Relaxed structures from a DFT study of the reaction Si3H8* → SiH3SiH2SiH2* + H* on Si-terminated MnP-type RhSi(011) (axes b < a < c) precovered with 10.1 F per nm²

They can include metastable forms and reference structures, such as a clean host or a free molecule. Learned potentials proposed many of the starting structures, and made any amorphous part.

A slab (F16Rh48Si48), relaxed in rev-vdW-DF2 with the first 48 atoms held:
112
Lattice="13.2151 0 0 -5.5688 11.9845 0 0 0 25" pbc="T T F"
Si 12.645 1.027 6
Si 5.431 1.414 6
Si 7.949 4.023 6
Si 0.735 4.41 6
Si 3.253 7.019 6
Si 9.255 7.406 6
Si -1.443 10.016 6
Si 4.559 10.403 6
Rh 10.353 0.718 6.726
Rh 1.421 2.201 6.726
Rh 5.657 3.714 6.726
Rh 9.94 5.197 6.726
Rh 0.961 6.71 6.726
Rh 5.244 8.194 6.726
Rh -3.735 9.707 6.726
Rh 0.548 11.19 6.726
Rh 3.475 0.243 6.992
Rh 7.711 1.756 6.992
Rh -1.221 3.239 6.992
Rh 3.015 4.752 6.992
Rh 7.298 6.235 6.992
Rh -1.681 7.748 6.992
Rh 2.602 9.231 6.992
Rh 6.838 10.744 6.992
Si 3.701 2.543 7.718
Si 9.702 2.93 7.718
Si -0.995 5.539 7.718
Si 5.006 5.926 7.718
Si 7.524 8.535 7.718
Si 0.31 8.922 7.718
Si 2.828 11.531 7.718
Si -4.386 11.918 7.718
Si 0.161 2.173 8.795
Si 6.162 2.559 8.795
Si 8.68 5.169 8.795
Si 1.466 5.556 8.795
Si 3.984 8.165 8.795
Si -3.23 8.552 8.795
Si -0.712 11.161 8.795
Si 5.289 11.548 8.795
Rh 6.848 0.35 9.521
Rh 11.084 1.863 9.521
Rh 2.152 3.346 9.521
Rh 6.388 4.859 9.521
Rh -2.544 6.343 9.521
Rh 1.692 7.856 9.521
Rh 5.975 9.339 9.521
Rh -3.004 10.852 9.521
Rh 4.239 1.402 9.736
Rh 8.423 2.909 9.67
Rh -0.464 4.391 9.721
Rh 3.748 5.952 9.73
Rh 3.358 10.365 9.728
Rh 7.563 11.901 9.733
Rh 8.021 7.341 9.794
Rh -0.955 8.919 9.813
Si 4.465 3.736 10.427
Si 10.448 4.078 10.414
Si 9.104 0.741 10.453
Si 1.933 1.076 10.481
Si -0.271 6.705 10.538
Si 8.255 9.703 10.465
Si 1.089 10.085 10.465
Si 5.787 7.048 10.55
Si 5.591 0.394 11.632
Si 4.693 9.372 11.624
Si 11.675 0.763 11.653
Si 0.89 3.463 11.698
Si 9.182 6.322 11.67
Si 2.211 6.73 11.657
Si -2.454 9.676 11.674
Rh 11.76 3.051 12.12
Rh 3.007 4.497 12.127
Rh 2.395 8.995 12.121
Rh 3.271 0.172 12.21
Rh 6.801 5.349 12.153
Rh 6.783 10.538 12.161
Rh -1.851 7.245 12.296
Rh -0.236 10.151 12.323
Rh 0.706 1.174 12.441
Rh 7.604 1.38 12.403
Rh 5.099 2.703 12.416
Rh 9.194 4.036 12.404
Rh 8.831 8.671 12.406
Rh 4.178 11.67 12.357
Rh 0.349 5.639 12.462
Rh 4.502 7.07 12.458
Si 9.923 1.909 13.301
Si 2.782 2.325 13.254
Si -4.209 10.961 13.269
Si 7.165 3.385 13.486
Si 4.837 4.922 13.508
Si 10.696 5.375 13.675
Si 5.727 8.001 14.223
Si 7.368 0 14.251
F 7.301 7.571 14.267
F 0.633 8.398 14.252
F 5.927 9.638 14.288
F 2.768 10.654 14.322
F -1.264 4.546 14.352
Si -0.931 7.908 14.354
F 0.346 11.226 14.399
F 10.225 1.793 14.877
F 2.679 2.413 14.856
F -1.686 9.2 14.939
F -4.186 10.911 14.876
F 9.847 5.819 14.965
F 7.23 3.502 15.082
F 4.81 4.875 15.105
F -0.85 6.902 15.591
F 7.561 0.663 15.681
F 5.144 7.687 15.667
